Calculated properties

DFT-r2SCAN gives KCaCu2P2 (P63/mmc) a volume of 20.5 Å³ per atom.
DFT-r2SCAN predicts that the chromium fluoride CrF4 (I41md, #109) has a density of 3.56 g/cm³, an energy above competing phases of -3 meV/atom and a cohesive energy of 4.09 eV/atom. In experiments on CrF4 (amorphous), the density is 2.89 g/cm³.
r2SCAN+U predicts that La2NiPtO6 (R-3) has a density of 8.42 g/cm³ and an energy above competing phases of -44 meV/atom.
DFT-r2SCAN predicts that Ni2Ga5 intermetallic (R-3m, #166) (non-spin-polarized) has a bulk modulus of 92 GPa.
PBEsol+DMFT at 600 K with J = 0.57 eV and a fixed double counting, paramagnetic gives ScTi3Mn2Fe6 intermetallic (P3m1, #156) (j: 0.57, double counting: fixed, kelvin: 600) a paramagnet's gap by DMFT of 0.0 eV, a mass enhancement by DMFT of 1.6, an electronic heat capacity coefficient γ by DMFT, per formula unit of 101.2 mJ/(mol K²), a paramagnet's largest lasting local moment along one axis by DMFT of 0.6 μB and a largest instantaneous local moment along one axis by DMFT of 2.07 μB.
G0W0 from r2SCAN predicts that chalcopyrite MgSiP2 (I-42d) (start: r²SCAN) has a least direct gap by G0W0 from r2SCAN of 2.34 eV and an excess of the least direct gap over the band gap by G0W0 from r2SCAN of 0.00 eV. Measurements on it find a band gap of 2.03 eV (chalcopyrite, 298 K, pseudodirect, E perpendicular to c, photoconductivity).
r2SCAN+rVV10 gives CuSi2O5 (Imm2, #44) a density of 2.94 g/cm³, an energy above competing phases of 81 meV/atom and a cohesive energy of 5.91 eV/atom.
r2SCAN+U predicts that the potassium sodium cobalt fluoride K2NaCoF6 (Immm, #71) has a volume of 14.0 Å³ per atom.
r2SCAN+U gives the sodium manganese oxide Na2Mn9O18 (Pbam, #55) a density of 4.37 g/cm³ and an energy above competing phases of 48 meV/atom.
DFT-r2SCAN gives AlLaSiO5 (P31, #144) a magnetic moment of 0.00 μB per atom.
DFT-r2SCAN predicts that Gd2ReRu3 intermetallic (P63/mmc, #194) has a formation energy of -0.23 eV per atom.
DFT-HSE06 gives wurtz-stannite HgCu2SiS4 a computed band gap of 1.64 eV.
DFT-PBE gives the copper magnesium scandium selenide Cu2MgScSe4 (I-42m, #121) a density of 4.35 g/cm³, an energy above competing phases of 122 meV/atom, a cohesive energy of 3.68 eV/atom and a states at Fermi level of 0.82 per eV per atom.
DFT-PBE gives Cs3Tl2Pb intermetallic (I4/mmm, #139) a density of 5.26 g/cm³, an energy above competing phases of 28 meV/atom, a cohesive energy of 1.66 eV/atom and a states at Fermi level of 0.45 per eV per atom.
DFT-HSE06 gives the lithium cadmium oxide Li2CdO2 (Fdd2, #43) a volume of 10.9 Å³ per atom.
r2SCANh predicts that Li2ZnAl2S5 (P21) has a computed least direct gap of 4.81 eV, a density of 2.47 g/cm³ and an energy above competing phases of 25 meV/atom.
DFT-HSE06 predicts that NaRaBi intermetallic (P-62m, #189) has a computed band gap of 0.48 eV.
DFT-r2SCAN predicts that the europium aluminum hydride EuAlH5 (P21, #4) has a density of 4.40 g/cm³, an energy above competing phases of 5 meV/atom and a cohesive energy of 2.89 eV/atom.
DFT-r2SCAN gives AlAsO4 (P2/c, #13) a density of 5.22 g/cm³ and a cohesive energy of 5.11 eV/atom. In the lab, AlAsO4 (alarsite, P3121) shows a density of 3.32 g/cm³.
DFT-r2SCAN gives the sodium beryllium phosphide NaBeP (P63/mmc, #194) a computed least direct gap of 2.28 eV.
r2SCAN+U gives Mn2TiO4 (I-42d) a largest atomic moment of 4.03 μB, a magnetisation of 0.00 T and a lead of parallel spins over the best other order of -64 meV per magnetic atom. As measured, Mn2TiO4 (spinel, Fd-3m) has a saturation moment per atom of 0.0643 μB. As measured, Mn2TiO4 (α, P4122) has an ordered moment of 4.8 μB (for Mn, Mn II and Mn III sites, neutron diffraction).
DFT-r2SCAN gives the actinium sulfide AcS (Fm-3m, #225) a formation energy of -2.30 eV per atom.
DFT-PBE gives MoCrK2O2F4 (C2/m, #12) a magnetic moment of 0.00 μB per atom.
r2SCAN+U predicts that V7K4SbO20 (Pc, #7) (remark: the magnetic order is undecided) has a magnetic moment of 0.12 μB per atom.